First-principles data

According to TASK, N on O's site with added F near the interface of amorphous SiO2 on amorphous InGaZnO4 (model 2) (3.5 Å into the amorphous InGaZnO4 from interface 1) (remark: one site in one model; a metastable level in HSE06; the glass itself may hold the carrier; includes a wider rearrangement of the stack; an unsure charge correction; the same calculation in HSE06 missed its lab check) has a (+4/+3) charge transition level above the VBM of amorphous InGaZnO$_{4}$ of 1.91 eV.